First-principles data

Within PET-OMAD, harmonic (on a structure that the potential relaxed and DFT didn't), BiCuSCl₂ (#63) (element: Cu) is found to have a lowest optical phonon at Γ (negative if imaginary) by a learned potential of -45 cm⁻¹, a highest phonon at Γ without the LO shift by a learned potential of 329 cm⁻¹, a lowest phonon among the waves that double the cell (negative if imaginary) by a learned potential of -44 cm⁻¹, a most imaginary phonon (negative, or 0 if there is none) by a learned potential of -45 cm⁻¹ and a top of the phonon spectrum by a learned potential of 329 cm⁻¹.
SICl (#15) was studied in a learned potential, harmonic, on a structure that the potential relaxed and DFT didn't, where its lowest optical phonon at Γ (negative if imaginary) by a learned potential equals 10 cm⁻¹, its highest phonon at Γ without the LO shift by a learned potential equals 531 cm⁻¹, its lowest phonon among the waves that double the cell (negative if imaginary) by a learned potential equals -9 cm⁻¹ and its top of the phonon spectrum by a learned potential equals 533 cm⁻¹.
TaO(PO₄) (#44) was studied in a learned potential, harmonic, on a structure that the potential relaxed and DFT didn't, where its lowest optical phonon at Γ (negative if imaginary) by a learned potential equals 25 cm⁻¹, its highest phonon at Γ without the LO shift by a learned potential equals 1128 cm⁻¹, its lowest phonon among the waves that double the cell (negative if imaginary) by a learned potential equals 66 cm⁻¹, its most imaginary phonon (negative, or 0 if there is none) by a learned potential equals 0 cm⁻¹, its top of the phonon spectrum by a learned potential equals 1271 cm⁻¹ and its mean phonon frequency by a learned potential equals 497 cm⁻¹.
GdMgOsH6 (F-43m) (element: H) was studied in PET-OMat, harmonic, on a structure that the potential relaxed and DFT didn't, where its lowest optical phonon at Γ (negative if imaginary) by a learned potential equals -124 cm⁻¹, its highest phonon at Γ without the LO shift by a learned potential equals 1979 cm⁻¹, its lowest phonon among the waves that double the cell (negative if imaginary) by a learned potential equals -122 cm⁻¹, its most imaginary phonon (negative, or 0 if there is none) by a learned potential equals -124 cm⁻¹ and its top of the phonon spectrum by a learned potential equals 1979 cm⁻¹.